Calculated properties

Calculations on the (11-20) face of LuYO2(O2) (space group P3m1) with r2SCAN+rVV10 (remark: perhaps lowered by a distortion) yield a specific surface energy of 1.30 J/m^2.

Calculations on inverse spinel magnesium orthostannate (110) (space group Imma) with r2SCAN+rVV10 (remark: may be polar) yield a specific surface energy of 2.08 J/m^2.

With r2SCAN meta-GGA, we obtain for Co3Ga7 (100) (space group Im-3m) a specific surface energy of 1.10 J/m^2.

With r2SCAN meta-GGA, we obtain for the (01-12) face of NaTaO3 (sodium tantalate) (space group R-3c) a specific surface energy of 1.27 J/m^2.

With r2SCAN meta-GGA, we obtain for the (101) face of Cs3Ta(O2)4 (cesium tetraperoxotantalate) (space group I-42m) a specific surface energy of 0.28 J/m^2.

With r2SCAN meta-GGA, we obtain for Ti2TaC (11-3) (space group C2/m) a specific surface energy of 2.24 J/m^2.

Calculations on the (332) surface of PdTl2 (space group I4/mcm) with r2SCAN meta-GGA yield a specific surface energy of 0.54 J/m^2.

Calculations on Cs2HgAsI6 (221) (space group Fm-3m) with r2SCAN+rVV10 yield a specific surface energy of 0.21 J/m^2.

With r2SCAN meta-GGA, we obtain for the (10-1) surface of Mg6Se5S (space group C2/m) a specific surface energy of 0.40 J/m^2.

With r2SCAN+rVV10, we obtain for the (001) face of Y2O2(O2) (space group C2/m) a specific surface energy of 1.22 J/m^2.

Calculations on Ba4In2O (103) (space group I41/amd) with r2SCAN meta-GGA yield a specific surface energy of 0.50 J/m^2.

Calculations on BaAg4Te3 (100) (space group P4/mmm) with r2SCAN+rVV10 yield a specific surface energy of 0.46 J/m^2.

Calculations on the (102) surface of MnCoGe4 (space group I4/m) with r2SCAN meta-GGA yield a specific surface energy of 0.80 J/m^2.

With r2SCAN meta-GGA, we obtain for cubic cadmium peroxide (511) (space group Pa-3) (remark: may be polar) a specific surface energy of 0.84 J/m^2.

With r2SCAN+U, we obtain for the (201) face of ludwigite-type Ni2CrO2(BO3) a specific surface energy of 1.37 J/m^2.

With r2SCAN meta-GGA, we obtain for Ca2NdTaO6 (10-1) (space group Pc) a specific surface energy of 1.32 J/m^2.

With r2SCAN meta-GGA, we obtain for Sc8N5 (10-17) (space group R-3m) a specific surface energy of 1.65 J/m^2.

With r2SCAN+rVV10, we obtain for Cs2TeS2 (100) (space group Cmc21) a specific surface energy of 0.34 J/m^2.

Calculations on TbTiO3F (11-1) (space group C2/m) with r2SCAN meta-GGA yield a specific surface energy of 0.82 J/m^2.

Calculations on Ti8Rh7Al15 (101) (space group Imm2) with r2SCAN meta-GGA yield a specific surface energy of 2.10 J/m^2.

With r2SCAN meta-GGA, we obtain for the (010) face of sinoite (disilicon dinitride oxide) a specific surface energy of 2.27 J/m^2.

With r2SCAN meta-GGA, we obtain for Ag2In2SeS3 (20-1) (space group C2) a specific surface energy of 0.40 J/m^2.

Calculations on Ni3RhGa4 (103) (space group P4/mmm) (no spin) with r2SCAN meta-GGA yield a specific surface energy of 1.36 J/m^2.

Calculations on Hf2ZrGe2 (301) (space group P4/mbm) with r2SCAN meta-GGA yield a specific surface energy of 2.03 J/m^2.

Calculations on SrGa3Ge (112) (space group I4mm) with r2SCAN meta-GGA yield a specific surface energy of 0.62 J/m^2.

Calculations on TiRu6P4 (10-11) (space group P-6m2) with r2SCAN meta-GGA yield a specific surface energy of 2.04 J/m^2.

With r2SCAN+rVV10, we obtain for the (001) surface of La2BiTe5 (space group Amm2) a specific surface energy of 0.18 J/m^2.

Calculations on Sc5O7 (001) (space group C2/m) with r2SCAN meta-GGA yield a specific surface energy of 1.18 J/m^2.

Calculations on ZrFe6Ge4 (10-11) (space group R-3m) with r2SCAN meta-GGA yield a specific surface energy of 1.61 J/m^2.

Calculations on Ti3IrO (150) (space group Cmcm) with r2SCAN meta-GGA yield a specific surface energy of 2.09 J/m^2.

With r2SCAN meta-GGA, we obtain for HoWC2 (001) (space group Pnma) a specific surface energy of 1.99 J/m^2.

Calculations on Ti2Sn3O10 (110) (space group Cmm2) with r2SCAN+rVV10 yield a specific surface energy of 1.46 J/m^2.